{"formula": "*MoO2(NH2)Br2 + *H → *MoO2(NH2)Br + *HBr over Mo/N-terminated β-phase Mo2N(001)", "xc": "rev-vdW-DF2", "remark": "this method missed its lab check; a much lower path may exist; only an estimate, as no saddle converged", "barrier height from the separately adsorbed reactants [eV]": 1.80}
{"formula": "the Σ5 (430)/(100)[001] asymmetric tilt grain boundary in fcc Al", "xc": "RPBE", "remark": "not checked against measurements", "work of separation into two free surfaces [J m-2]": 1.33}
{"formula": "RuSi (ruthenium monosilicide)", "sg": "Pm-3m", "case": "diffusion of interstitial O, at the highest-energy saddle point for 3D diffusion, O coordinated by 1 Si and 2 Ru", "xc": "DFT (r2SCAN)", "lower vibrational energy ħω of O perpendicular to the migration path (host atoms fixed) [meV]": 75, "vibrational quantum of O for the higher of two modes orthogonal to the reaction coordinate (rigid host) [meV]": 94}
{"formula": "LiNbO3-type lithium tantalate", "case": "Sn_Ta", "xc": "DD-RSH-CAM", "remark": "this method missed its lab check on levels", "PL band width W(300 K) for electron capture by the 0 state [eV]": 0.81}
{"formula": "RuCl2(CO)3* + Al* → RuCl(CO)3* + AlCl* on Al-terminated RuAl(100)", "xc": "RPBE//rev-vdW-DF2", "remark": "a lower minimum lies just before the saddle", "barrier height from the separately adsorbed reactants [eV]": 0.26}
{"formula": "2H-aluminum nitride", "case": "Zn_i", "xc": "DFT (r2SCAN)", "QTAIM charge of the Zn atom with the defect in the +2 charge state [e]": 0.94, "QTAIM charge of the Zn atom with the defect in the 0 charge state [e]": -0.30}
{"formula": "gaseous Zn(OMe)", "case": "name: methoxozinc", "xc": "ωB97M-V//ωB97X-D3(BJ)", "proportion of Zn 4s character in the extra electron's orbital in the optimised anion structure [%]": 65, "proportion of O 2p character in the extra electron's orbital in the optimised anion structure [%]": 19, "fraction of the excess-electron orbital not spanned by the occupied free-atom shells at the anion equilibrium geometry [%]": 10, "RMS radius of the excess-electron orbital in the relaxed anion [angstrom]": 2.1}
{"formula": "Si32C16O48H32 model of organosilicate glass (SiCOH) in which one bridge in four is CH2", "case": "one CO2 molecule, most favorable site in one cell, center to nearest glass atom 2.94 Å before insertion, shortest contact after insertion 2.75 Å for O–H", "xc": "rev-vdW-DF2 on r²SCAN+rVV10 geometries", "remark": "not checked against measurements; the glass is a bond-switching model", "energy of solution from the gas phase (negative if energetically favourable) [eV]": -0.43}